First-principles data

In5BP6 (Cm) by DFT-PBEsol => average In-site bond length (4 nearest neighbors) 2.542 Å
ordered InP0.5As0.5 (Pm) by DFT-PBEsol => average In-site bond length (4 nearest neighbors) 2.591 Å
In2S3 (Cc) by DFT-PBEsol => average In-site bond length (4 nearest neighbors) 2.512 Å
In6P4SbAs (Cm) by DFT-PBEsol => average In-site bond length (4 nearest neighbors) 2.608 Å
ordered InP0.25As0.25Sb0.5 (Pm) by DFT-PBE => average In-site bond length (4 nearest neighbors) 2.754 Å
InAlN2 (Cm) by DFT-PBEsol => average In-site bond length (4 nearest neighbors) 2.132 Å
InAl2As2Sb (Cm) by DFT-PBE => average In-site bond length (4 nearest neighbors) 2.718 Å
In6N5P (Cm) by DFT-PBE => average In-site bond length (4 nearest neighbors) 2.257 Å
RbInBr4 (P21/c) by DFT-PBEsol => average In-site bond length (4 nearest neighbors) 2.660 Å
ordered In1.5Al0.5BP3 (Cm) by DFT-PBE => average In-site bond length (4 nearest neighbors) 2.497 Å
GaIn3PSb2As (Pm) by DFT (r2SCAN) => average In-site bond length (4 nearest neighbors) 2.716 Å
In4PSb3 (Cm) by DFT-PBEsol => average In-site bond length (4 nearest neighbors) 2.756 Å
AuInO3 (C2/c) by DFT-PBE => average In-site bond length (4 nearest neighbors) 2.182 Å
InGa4AlN6 (Cm) by DFT-PBE => average In-site bond length (4 nearest neighbors) 2.157 Å
In3Al2Sb5 (C2) by DFT (r2SCAN) => average In-site bond length (4 nearest neighbors) 2.833 Å
ordered Ga0.5In0.5BN2 (Cm) by DFT-PBEsol => average In-site bond length (4 nearest neighbors) 2.057 Å